Calculated properties

Formula, Space group, Case, Theory, Remark, Result
monoclinic HfO2, P21/c, Ba on Hf's site next to Sn on Hf's site, HSE06, the host may rearrange around Ba_Hf–Sn_Hf(+1); a lower state of Ba_Hf–Sn_Hf(+1) may be missing; the host may rearrange around Ba_Hf–Sn_Hf(0), (+/0) donor level above the valence band 0.69 eV; (+/0) donor level below the conduction band 5.00 eV
tetragonal ZnSnSb2, I-42d, niobium at the tin position, r2SCAN+rVV10 with HSE06 band edges, -, (0/−) acceptor level above the valence band 0.20 eV; (0/−) acceptor level below the conduction band 0.37 eV
α-Mg3Bi2, -, "cobalt at the magnesium position, site 2d at 1/3 2/3 0.37", r2SCAN+rVV10 with HSE06 band edges, -, (0/−) acceptor level above the valence band 0.21 eV; (0/−) acceptor level below the conduction band 0.03 eV
m-ZrO2, -, silicon at the zirconium position paired with nitrogen at the oxygen position, PBE0, the host may rearrange around N_O–Si_Zr(+7); N_O–Si_Zr(+7) may not be converged; N_O–Si_Zr(+5) can rearrange into a lower defect; N_O–Si_Zr(+5) may not be converged, (7+/5+) transition level above the valence band 0.86 eV